{"formula": "bare Ge(100), with buckled dimers (p(2×2))", "case": "surface Ge atom (bonded to 3 Ge, and to O of the adsorbate; 0.7 Å below the adsorbate-free surface's top heavy atom) beside intact adsorbed EtOH, coverage 0.78 per nm²", "xc": "PBEsol ΔSCF on r2SCAN+rVV10 geometries", "remark": "a 3p hole stands in for the 3d one", "Ge 3d5/2 binding energy (referenced to the vacuum level of the adsorbate-free surface, calibrated to one measured line) [eV]": 34.27, "EB(Ge 3d5/2) − EB(substrate Ge 3d5/2) [eV]": 0.45}
{"formula": "Si0.5Ge0.5(100) with all dimers as OH–Si–Ge–H, alternating in orientation along the row", "case": "surface Ge atom (bonded to H, 2 Ge and Si; 1.5 Å below the surface's top heavy atom)", "xc": "r2SCAN ΔSCF on r2SCAN+rVV10 geometries", "remark": "one random arrangement of the alloy; a 3p hole stands in for the 3d one", "Ge 3d5/2 binding energy (referenced to the vacuum level, calibrated to one measured line) [eV]": 33.49, "EB(Ge 3d5/2) − EB(substrate Ge 3d5/2) [eV]": 0.17, "initial-state Ge 3d5/2 chemical shift referenced to the substrate signal [eV]": 0.00, "ΔBE_final(Ge 3d5/2) vs. substrate peak [eV]": 0.17}